RPBE gives one Cu adatom on surface-alloyed Co(0001) (top-layer atomic ratio Cu:Co = 1:3) (remark: the same calculation in r2SCAN+rVV10 missed its lab check on metal adatoms; the added element's arrangement is assumed) an adsorption energy referenced to the isolated gas-phase atom (negative if bound) of -2.538 eV.
r2SCAN+rVV10 predicts that an individual Ru adatom on Ta(110) at +3% (tensile) in-plane biaxial strain (remark: this method missed its lab check on metal adatoms) has an adsorption energy referenced to the isolated gas-phase atom (negative if bound) of -6.898 eV.
DFT-PBEsol predicts that a lone Cu adatom on the Pd-alloyed Ru(0001) surface, with Pd in 25% of top-layer sites (remark: the same calculation in r2SCAN+rVV10 missed its lab check on metal adatoms; the added element's arrangement is assumed) has an adsorption energy referenced to the isolated gas-phase atom (negative if bound) of -3.581 eV.
r2SCAN+rVV10 predicts that an individual Al adatom on Cu(111) at +1.5% (tensile) in-plane biaxial strain (remark: this method missed its lab check on metal adatoms) has an adsorption energy referenced to the isolated gas-phase atom (negative if bound) of -3.361 eV.
rev-vdW-DF2 predicts that a single Ni adatom on 1L-MoS₂ (remark: the same calculation in r2SCAN+rVV10 missed its lab check on metal adatoms; the program warned about an electronic state) has an adsorption energy referenced to the isolated gas-phase atom (negative if bound) of -3.424 eV.
r2SCAN+rVV10 predicts that one Cu adatom on surface-alloyed W(110) (top-layer atomic ratio Cu:W = 1:3) (remark: this method missed its lab check on metal adatoms; the added element's arrangement is assumed) has an adsorption energy referenced to the isolated gas-phase atom (negative if bound) of -4.046 eV.
RPBE predicts that an Au adatom on Pt(111) (remark: the same calculation in r2SCAN+rVV10 missed its lab check on metal adatoms) has an adsorption energy referenced to the isolated gas-phase atom (negative if bound) of -2.314 eV.
RPBE predicts that one adsorbed Ru atom on the bare (100) surface of ZrN (remark: the same calculation in r2SCAN+rVV10 missed its lab check on metal adatoms; the program warned about an electronic state) has an adsorption energy referenced to the isolated gas-phase atom (negative if bound) of -3.973 eV.